{"compound": "α-cristobalite SiO₂(101) with single silanols (one OH per surface Si) at 4.9 per nm²", "system": "reaction O-VO(OiPr)2* + H2O → O-V(OH)2(OiPr)2* (addition across a double bond; following O-H* + VO(OiPr)3 → O-VO(OiPr)2* + iPrOH; the grafted V is bonded to one O of the surface), lateral cell area of 1.63 nm²", "method": "r2SCAN+rVV10", "r(V-O), bond formed, in the product geometry [Å]": 1.89, "length of the shorter of the two newly formed H–O bonds in the product [Å]": 0.98, "H–O bond distance in the final state (FS) for the longer of the two new bonds [Å]": 1.00}